{"formula": "AsSbSTe2", "sg": "R3m", "case": "sheet, 2L", "xc": "PBE+D3(BJ)", "remark": "doubtful", "electron affinity χ [eV]": 4.1}
{"formula": "Ga6TeSe2S3", "case": "sheet", "xc": "DFT-PBE", "remark": "doubtful", "electron affinity χ [eV]": 4.3}